First-principles data

Calculations on the (100) facet of tetragonal YPtZnAl2 [#107] (6.1-Å-thick slab) with r²SCAN yield a mean nearest-neighbour distance of 2.576 angstrom, a slab thickness d between the centres of the outermost atoms of 4.211 angstrom and a shortest interatomic distance d_min of 2.406 angstrom.
Calculations on a Ca_K center (site 3 of 3) in monoclinic ordered K1.5Na0.5ZnSn [#6] (1 in every 12 substituted) with r²SCAN (remark: doubtful) yield a substitution energy E_sub of -0.14 eV.
Calculations on a Nb_Ti center in tetragonal TiPtNiZn [#119] (1 in every 8 substituted) with HSE yield a density of states within about 0.4 eV of the Fermi energy of 0.459 states/eV per atom.
Calculations on the (110) facet of zircon-type PrCrO4 (7.7-Å-thick slab) with SOGGA (remark: doubtful: the cell may not be fully relaxed) yield a work function φ of 4.48 eV.
With GGA-PBEsol, we obtain for HfTi3V2Si4Ge2 [Pmm2] an enthalpy of formation of -0.47 eV/atom.
With r²SCAN, we obtain for monoclinic Mg2ZrO4 [#12] a mean atomic volume of 12.9 Å3/atom.
Calculations on a sheet of NiBi2F8 [C2/m] (2 layers) with HISS (remark: not the ground state) yield a valence band maximum below the vacuum level of 9.88 eV.
With GGA-PBEsol, we obtain for tetragonal Co11Pb3Si2 [#123] (remark: doubtful: the cell and its end members may not have kept one structure) an E_mix (ref. Co11Si5 and Co11Pb5, both Pm-3m) of -11.66 meV per atom.
With r²SCAN, we obtain for a Li_Ni center (site 2 of 2) in orthorhombic CoNi3Al4 [#47] (1 in every 12 substituted) a b lattice parameter of 4.035 angstrom, a lattice parameter c of 8.084 angstrom and an average of the 8 shortest interatomic distances from the doping site of 2.522 angstrom.
With GGA-PBEsol, we obtain for rhombohedral Ni6CoCu2In6 [#148] a mean atomic volume of 15.4 Å3/atom.
With SevenNet-l3i5 (machine-learned potential), we obtain for orthorhombic Ge3Sn2Pb3 [#42] (remark: doubtful: the cell and its end members may not have kept one structure) an E_mix (ref. Ge3Sn5 and Ge3Pb5, both Fmm2) of 34.16 meV per atom.
With GGA-PBEsol, we obtain for the (001) surface of Ti8Zn [I4/mmm] (3.9 Å film) a specific surface energy of 1.72 J m⁻².
With vdW-DF-cx, we obtain for the (11-20) facet of rhombohedral BaZrP2 [#166] (5.9-Å-thick slab) a density of states within about 0.2 eV of the Fermi energy of 0.607 states/eV per atom.
With HSE, we obtain for monoclinic Sc6GeTe5 [#12] (remark: doubtful: it includes the strain energy of another functional's geometry) an enthalpy of formation of -1.28 eV/atom.
Calculations on the (110) surface of Ba8Pt3Pd2 [C2/m] (7.6 Å film) with GGA-PBEsol yield a density of states within about 0.2 eV of the Fermi energy of 0.594 states/eV per atom.
Calculations on the (100) facet of tetragonal Rb4GaI5 [#79] (5.6-Å-thick slab) with GGA-PBEsol yield a calculated E_gap of 2.74 eV.
Calculations on a (101)-cut slab of TaAu (~12 Å slab cut parallel to {111} of the cubic parent structure, with V occupying the outermost Ta sites) with HSE yield a calculated E_gap of 0.00 eV.
Calculations on an As_Cu center in chalcopyrite CuAlSe2 (1 in every 10 substituted) with r²SCAN+D3(BJ)-ATM+SOC (remark: doubtful: it includes the strain energy of another functional's geometry) yield a substitution energy E_sub of 2.66 eV.
With r²SCAN, we obtain for tetragonal CoIr3Pt4Si4 [#121] an enthalpy of formation of -0.49 eV/atom.
Calculations on Ti4AlGeC2 [P-6m2] with r²SCAN yield a density of states within about 0.4 eV of the Fermi energy of 0.378 states/eV per atom.
Calculations on orthorhombic VMo3Ru12 [#44] with PET-OMAD-S (machine-learned potential) yield a polycrystalline transverse sound velocity of 3.399 km s⁻¹ and an elastic-constant Debye temperature TD of 473.2 K.
Calculations on a Mg_Cu center in orthorhombic Cu2GeS2Se [#44] (1 in every 10 substituted) with GGA-PBEsol yield a density of states within about 0.4 eV of the Fermi energy of 0.124 states/eV per atom.
Calculations on orthorhombic Ca8Pd6CuAg [#42] with GGA-PBEsol yield an enthalpy of formation of -0.53 eV/atom.
Calculations on the (100) facet of tetragonal Hf2Ni2Sn [#136] (10.5-Å-thick slab) with HSE yield a density of states within about 0.4 eV of the Fermi energy of 0.481 states/eV per atom.
With r²SCAN, we obtain for the (001) facet of cubic AuSnSb [#198] (13.3-Å-thick slab) a mean nearest-neighbour distance of 2.690 angstrom, a slab thickness d between the centres of the outermost atoms of 11.07 angstrom and a shortest interatomic distance d_min of 2.625 angstrom.
With PET-MAD-S 1.6 (machine-learned potential), we obtain for a Cl_S center (next to 1 Sn and 2 Ti) in a sheet of Hf2Ti2SnS10 (1 in every 30 substituted) a substitution energy E_sub of -1.28 eV.
Calculations on an In_Pb center (site 1 of 2) in rhombohedral LiScPb2O6 [#146] (x_In = 12.5%) with GGA-PBEsol yield a total spin magnetic moment of the cell of 1 μB and a largest atomic spin magnetic moment of 0.110 μB.
With GGA-PBEsol, we obtain for Ru substituting for Fe in hcp Fe [P63/mmc] (1 in 36) (remark: doubtful: the cells may be in different spin or electronic states, so their differences needn't come from the stated change) a relative change in mean atomic volume of 1.408 %.
Calculations on monoclinic Ru5NiPt2 [#12] with r²SCAN yield an avg. distance from Pt to its 12 NNs of 2.684 angstrom and an avg. distance from Ni to its 12 NNs of 2.684 angstrom.
With GGA-PBEsol, we obtain for an O_i^0 center in monoclinic Hf5C4N [#12] (30-atom supercell, elemental reference states) a defect formation energy of 1.21 eV.
Calculations on rhombohedral PtNi2Ge4 [#166] with PET-OMat-S (machine-learned potential) yield a stiffness matrix element C44 of 58.87 GPa, a Poisson's ratio (Hill) of 0.325, a polycrystalline P-wave velocity of 4.565 km s⁻¹, a polycrystalline transverse sound velocity of 2.325 km s⁻¹ and an elastic-constant Debye temperature TD of 309.8 K.
With mBEEF, we obtain for an Au_Pd center (next to 3 Ga, 4 Pd, 3 Sc and 1 Zr) in hexagonal ScZrPd4Ga2 [#187] (1 in every 16 substituted) (remark: doubtful: it includes the strain energy of another functional's geometry) a substitution energy E_sub of 0.29 eV.